Q: What does RPA@r²SCAN give for HfVF₆ (Fm3̄m, cubic)?
A: The formation energy per atom is -3.51 eV/atom.

Q: What does r²SCAN give for AgCdICl₂ (Cm, monoclinic)?
A: The formation energy per atom is -0.93 eV/atom.

Q: What does PET-OMAD-S+D3(BJ) (machine-learned potential) give for In₂AlP₂As (I4̄m2, tetragonal)?
A: The formation energy per atom is -0.24 eV/atom.

Q: What does r²SCAN give for SrMgGaGe₂ (I4̄m2, tetragonal)?
A: The formation energy per atom is -0.44 eV/atom.

Q: What does r²SCAN+D3(BJ) give for ScPO₄ (P2₁/c, monoclinic)?
A: The formation energy per atom is -2.78 eV/atom.

Task: estimate the OFR2 result for Pt₄Mg₃In₅ (P4̄3m, cubic).
Answer: formation energy per atom -0.61 eV/atom

Task: estimate the r²SCAN+rVV10 result for SnPb₃Cl₄I₄ (P1, triclinic).
Answer: formation energy per atom -1.14 eV/atom

Q: What does GGA-PBEsol give for MgZr₃Pt₂AuAl₂ (Amm2, orthorhombic)?
A: The formation energy per atom is -0.82 eV/atom.